LC-ωPBE-D3(BJ)/SMD//B3LYP-D4 run on the aqueous cleavage of the Ge-Ge bond of Ge(GeH3)(OH)2-GeH3 (a cluster model of germanium) by HF, 6 further explicit waters, etchant at 1 mol/L, associative path (remark: this method missed its lab check; the change with temperature is unreliable; ωB97M-V's barriers for Ge and SiGe are far above those from measured etch rates) finished: log10 of the pseudo-first-order Eyring rate constant per bond in s⁻¹ at 80 °C and 1 mol/L etchant = -10.6
LAK on r²SCAN geometries run on amorphous 4:1:1 indium-gallium-zinc oxide, O atom (bonded to 3 In at 2.07 to 2.14 Å), pristine, quenched model 7 (remark: such values missed their lab check; a learned potential made the glass) finished: NQCC C_Q for ¹⁷O = 3.70 MHz
DD-PBE0 on HSE06 geometries run on alpha-aluminium oxide (R-3c), H–Zn defect pair (H_{i}–Zn_{Al}), charge +1, spin 1/2, about C1 symmetry, nucleus: H with 1 O at 0.99 Å, part of the defect, 2.52 Å from the atom with the most spin finished: isotropic ¹H HFCC a_iso = 0.45 MHz, axial component b of the ¹H hyperfine tensor (with A∥ = a + 2b) = 3.54 MHz, spin density integrated over the atom's Voronoi cell = -0.001 electrons
HSE06 at r²SCAN's lattice run on 4H-silicon carbide, Cl incorporated on the C sublattice (ClC), 4H polytype, charge +3, C3v symmetry, atom: the defect's Cl, with 4 Si as neighbours finished: highest single-atom vibrational wavenumber with all other atoms frozen = 296 1/cm
ωB97X-D3(BJ) run on gaseous Al(SiHClCH3)(CH3)2 finished: dipole moment = 1.73 D
a mean-field microkinetic model on RPBE//rev-vdW-DF2 (worse than guessing on published processes) run on thermal-mode ALD of Mo5Si3, step 1 MoO2Cl2, step 2 SiH2Cl2, on the Si-terminated Mo5Si3(110) growth surface, doses: 10 Pa for 2 s then 100 Pa for 10 s, with 5 s purges (remark: this model missed its lab check; some by-products' volatility is assumed; saturation is unsure, as dense layers rebuild the surface; no growth of Mo5Si3, with solid SiO2 favoured; that may be false, as this functional puts deposition too far uphill; not yet steady) finished: net Mo atom uptake per ALD cycle at 200 °C = 0.00 atoms/nm², net Si atom uptake per ALD cycle at 200 °C = 0.041 atoms/nm²
ωB97X-D3(BJ) run on gas-phase reaction AlH(CH3)2 + CH3CH2OH → Al(CH3CH2O)(CH3)2 + H2 finished: R_Al–H (reacting bond in reactant 1) = 1.59 Å, MBO of the reacting Al–H bond in reactant 1 = 0.94, Hirshfeld stockholder charge of the first reactant's aluminum atom = 0.55 e, length of the reacting H–O bond in the second reactant = 0.96 Å, H–O Mayer bond order in the second reactant (reacting bond) = 0.98
r²SCAN on r²SCAN+rVV10 geometries run on hydroxylated monoclinic ZrO2(-111) surface (4.5 bridging OH/nm²), intact adsorbed SiH(NMe2)3, adsorbate coverage of 0.75 per nm² (remark: a bond of the surface opens) finished: adsorbate-induced VL shift vs. the surface before adsorption = -0.69 eV